HfIrPt (Cmcm) by r2SCAN meta-GGA → mean interband ε2 from 800 to 2500 nm 26
MoPt2Ag (P4/mmm) by r2SCAN meta-GGA → mean interband ε2 from 800 to 2500 nm 53
Ti3Ru (Immm) by r2SCAN meta-GGA → mean interband ε2 from 800 to 2500 nm 34
Cu2O3 (Cmmm) by r2SCAN meta-GGA → mean interband ε2 from 800 to 2500 nm 19
PrCoGe3 (I4mm) by r2SCAN meta-GGA → mean interband ε2 from 800 to 2500 nm 34
IrGe2 (I4/mcm) by r2SCAN meta-GGA → mean interband ε2 from 800 to 2500 nm 20
BaPdZnSi2 (I-4m2) by r2SCAN meta-GGA → mean interband ε2 from 800 to 2500 nm 17
Nb5Si2Sb (I4/mcm) by r2SCAN meta-GGA → mean interband ε2 from 800 to 2500 nm 39
Ag4Au8Ga (Pmm2) by r2SCAN meta-GGA → mean interband ε2 from 800 to 2500 nm 55
Y3PdAu2In3 (P-62m) by r2SCAN meta-GGA → mean interband ε2 from 800 to 2500 nm 25
La2Pd3AlSn4 (P-4m2) by r2SCAN meta-GGA → mean interband ε2 from 800 to 2500 nm 23
Y2Pd3Ag4 (C2/m) by r2SCAN meta-GGA → mean interband ε2 from 800 to 2500 nm 28
Ba4RhGa3 (Pmm2) by r2SCAN meta-GGA → mean interband ε2 from 800 to 2500 nm 23
K2Po5 (C2/m) by r2SCAN+rVV10 → mean interband ε2 from 800 to 2500 nm 17
Ca6IrPt (P-31c) by r2SCAN meta-GGA → mean interband ε2 from 800 to 2500 nm 31
MgFePd2 (P4/mmm) by r2SCAN meta-GGA → mean interband ε2 from 800 to 2500 nm 47
SrIr2Ga2B (P4/mmm) by r2SCAN meta-GGA → mean interband ε2 from 800 to 2500 nm 15
TaFePt2 (P4/mmm) by r2SCAN meta-GGA → mean interband ε2 from 800 to 2500 nm 41
CeRuSn (C2/m) by r2SCAN meta-GGA → mean interband ε2 from 800 to 2500 nm 28
BaLaIr (R-3m) by r2SCAN+rVV10 → mean interband ε2 from 800 to 2500 nm 22
Mo4P3 (Pnma) by r2SCAN meta-GGA → mean interband ε2 from 800 to 2500 nm 46
RhPd2Cu9 (P4/mmm) by r2SCAN meta-GGA → mean interband ε2 from 800 to 2500 nm 28
Cs4PtH6 (Im-3m) by r2SCAN+rVV10 → mean interband ε2 from 800 to 2500 nm 3.2
Nb2Ru3Zn2 (C2/m) by r2SCAN meta-GGA → mean interband ε2 from 800 to 2500 nm 29